Computed values

compound & space group & system & method & remark & result \\
\hline
gas-phase reaction SiF$_{3}$OCH$_{3}$ + CH$_{3}$OH → SiF$_{2}$(OCH$_{3}$)$_{2}$ + HF & - & - & transition-state theory with Eckart tunneling on r²SCAN-D4//ωB97X-D3(BJ) & the same calculation in ωB97M-V missed its lab check on rates & log10 of the high-pressure-limit rate constant (cm³ molecule⁻¹ s⁻¹) at 100 °C -24.9; log10 of the high-pressure-limit rate constant (cm³ molecule⁻¹ s⁻¹) at 200 °C -22.8; log10 of the high-pressure-limit rate constant (cm³ molecule⁻¹ s⁻¹) at 300 °C -21.4; log10 of the high-pressure-limit rate constant (cm³ molecule⁻¹ s⁻¹) at 400 °C -20.4 \\
gas-to-solid reaction forming one W(s) from WCl$_{5}$(g) and 5/2 CH$_{3}$CH$_{2}$OH(g), with 5/2 CH$_{3}$CHO(g) and 5 HCl(g) as by-products & - & - & r²SCAN+rVV10//rev-vdW-DF2 & this method missed its lab check, putting depositions too far uphill & electronic contribution to the reaction energy 3.33 eV; Gibbs reaction energy at 200 °C, all gases at 1 bar each 0.05 eV; Gibbs reaction energy at 300 °C, all gases at 1 bar each -0.49 eV; Gibbs reaction energy at 400 °C, all gases at 1 bar each -1.04 eV \\
post-reaction complex of the ligand exchange Mo(CH$_{3}$)$_{3}$Cl$_{2}$ + Al(CH$_{3}$)$_{3}$ → Mo(CH$_{3}$)$_{4}$Cl + Al(CH$_{3}$)$_{2}$Cl in the gas phase & - & doublet state & ωB97X-D3(BJ) & - & interatomic distance R(Mo-Cl) for the bond cleaved during the reaction 2.55 Å; Mayer bond order for the molybdenum–chlorine bond that undergoes cleavage in the reaction 0.57; interatomic distance R(Al-C) for the bond cleaved during the reaction 3.81 Å; Mayer bond order for the aluminum–carbon bond that undergoes cleavage in the reaction 0.00; distance between the Mo and C atoms that become bonded in the reaction 2.10 Å; Mo-C Mayer bond order (bond formed by the reaction) 1.13 \\
a-InZnO (In:Zn = 5:1) & - & O atom (bonded to 4 In at 2.08 to 2.27 Å), sample 5, generated by quenching, no defect introduced & LAK on r²SCAN geometries & such values missed their lab check; a learned potential made the glass; the sign means little, as η is near 1 & electric quadrupole coupling constant C_Q of the O-17 nucleus -2.54 MHz \\
freestanding (001)-oriented HfO$_{2}$ thin film 6 cation layers thick, cut from the ferroelectric orthorhombic Pca2_1 phase & - & bulk P ∥ c, 2 HF/face taken up in a 26 Å² cell, P+ and P− faces as cut & HSE06 on r²SCAN+rVV10 geometries & not checked against measurements; the film left that phase as it relaxed, and what it became depends on the search; sensitive to the arrangement of H; the k-mesh can miss a band edge & electron affinity of the positive polar surface 1.33 eV \\
surface reaction SiH$_{2}$Cl$_{2}$* → SiHCl$_{2}$* + H* over CoSi(100) (Co/Si termination) at a Me-amd coverage of 3.2 per nm² & - & 1.56 nm² cell, Me-amd: N,N'-dimethylacetamidinate & harmonic transition-state theory on RPBE//rev-vdW-DF2 & it may split as it lands; the layer has a lower arrangement that the search missed; only an estimate, as no saddle converged; the reactant is unbound in this method, so this means little & log10(k$_{1}$/s⁻¹), forward step, T = 200 °C -1.0; log10(k$_{1}$/s⁻¹), forward step, T = 300 °C 1.0; log10(k$_{1}$/s⁻¹), forward step, T = 400 °C 2.5 \\
amorphous mixed oxide of indium, gallium and zinc in the atomic proportions 2:1:3 & - & Zn atom (bonded to 5 O at 2.03 to 2.19 Å), sample 6, generated by quenching, no defect introduced & r²SCAN with semicore states & such values missed their lab check; a learned potential made the glass & nuclear quadrupole coupling constant C_Q of ⁶⁷Zn 18.1 MHz \\
rutile SnO2 & P42/mnm & Co on Sn's site, charge -1, spin 2, about D2h symmetry, nucleus: Sn with 6 O at 2.04 to 2.09 Å, 3.15 Å from the atom with the most spin, mean of 2 alike & HSE06 & the isotropic part lacks core polarization & a$_{iso}$(¹¹⁹Sn) 37.2 MHz; axial component b of the tin-119 hyperfine tensor (A∥ = A$_{iso}$ + 2b) 0.54 MHz \\
gaseous Rh(CO) & - & name: carbonylrhodium & binary-encounter-Bethe (BEB) theory on G0W0 levels//ωB97X-D3(BJ) & not checked against measurements & total electron impact ionisation cross-section at 50 eV 9.83 Å²; total electron impact ionisation cross-section at 70 eV 10.4 Å²; total electron impact ionisation cross-section at 100 eV 10.2 Å²; total electron impact ionisation cross-section at 200 eV 8.44 Å²; total electron impact ionisation cross-section at 500 eV 5.15 Å²; total electron impact ionisation cross-section at 1000 eV 3.17 Å² \\
tetragonal gallium aluminum antimonide GaAlSb$_{2}$ & P$\bar{4}$m2, No. 115 & P-for-Al substitution, ordered alloy & DD-RSH-CAM & - & zero-phonon energy for hole capture at a centre of charge 0 0.67 eV; d$_{FC}$ (hole capture, initial charge state 0) 0.10 eV; mean phonon energy E$_{ph}$ for capture of a hole by the 0 charge state 24 meV; lower bound on the Huang–Rhys factor S for hole capture in charge state 0 4.1; ΔE$_{b}$ (classical, nonradiative hole capture, q = 0) 0.81 eV; emission maximum assuming radiative hole capture by a center of charge 0 0.57 eV \\
one Ca atom on free-standing monolayer 1H-MoTe2 with two Te vacancies, one in each face and as close as they can be & - & where it lands & r²SCAN+rVV10 & - & net atomic charge of Ca from Bader analysis 1.43 e; Hirshfeld moment on Ca 0.00 Bohr magnetons; net spin moment 0.0 Bohr magnetons; minimum Ca–Mo separation 3.10 Å; minimum Ca–Te separation 3.30 Å \\
orthorhombic titanium disilicide & Fddd, No. 70 & solute Ca atoms, rich limits from the elemental reference phases or the onset of spontaneous vacancy formation, neglecting secondary compound phases & RPBE on r²SCAN geometries & the same calculation in r2SCAN missed its lab check & equilibrium activation energy Q for diffusion via Si vacancies in the Ti-rich limit, measured from its lowest-energy site 1.91 eV; activation energy for Si-vacancy-mediated diffusion at equilibrium under Si-rich conditions, referenced to the most stable site 3.76 eV \\
cubic RuTi intermetallic & Pm$\bar{3}$m, No. 221 & interstitial Cl (Cl$_{\mathrm{i}}$) diffusion & r²SCAN+rVV10 + harmonic transition-state theory on rescaled r²SCAN geometries and vibrations & not checked against measurements; most of the impurity would be trapped at vacancies, so a measured diffusivity would be lower & log₁₀[D(100 °C)/(m² s⁻¹)] -23.7; log₁₀[D(400 °C)/(m² s⁻¹)] -16.0; log₁₀[D(800 °C)/(m² s⁻¹)] -12.4; diffusion activation energy Q (from the slope of the Arrhenius plot at 400 °C) 1.29 eV; base-10 logarithm of the Arrhenius prefactor for diffusion in m²/s at 400 °C -6.3 \\
4H-SiC & P63mc & Au on Si's site, 4H polytype, charge +1, spin 1, on the hexagonal site of Si, about Cs symmetry, nucleus: C with 3 Si at 1.87 to 1.90 Å and 1 Au at 2.09 Å, 3.45 Å from the atom with the most spin, mean of 2 alike & r²SCAN on HSE06 geometries & the ground state is unsure; in a test radical the isotropic part was over 25% off the all-electron value & ¹³C Fermi contact term a 11.2 MHz; b(¹³C) (where A∥ = a + 2b) 6.92 MHz \\
AlP (F-43m) with S on 3.12% of the P sites (7.6×10²⁰ cm⁻³) & - & periodic array of neutral dopants, at the undoped r2SCAN lattice, no spin-orbit coupling & HSE06 on r²SCAN geometries & not checked against measurements & electron–dopant scattering potential (rms matrix element × cell volume) for states 1.15 Å⁻¹ apart and 0.00 eV from the band edge 63 eV Å³ \\
zinc-blende gallium monoarsenide & - & C at an interstitial site, charge q = 0, 2S = 2, n$_{def}$ = 1×10²⁰ cm⁻³ & PBEsol (partly with r²SCAN force constants) + T-matrix and Boltzmann transport & the same calculation in r2SCAN missed its lab check; leaves out scattering by the defect's spin or reorientation; from a small supercell, whose images affect the defect strongly & lattice thermal conductivity κ$_{L}$ at 300 K for a boundary mean free path of 20 nm 4.85 W m-1 K-1; lattice thermal conductivity κ$_{L}$ at 300 K for a boundary mean free path of 100 nm 8.92 W m-1 K-1; lattice thermal conductivity κ$_{L}$ at 300 K for a boundary mean free path of 1000 nm 14.5 W m-1 K-1 \\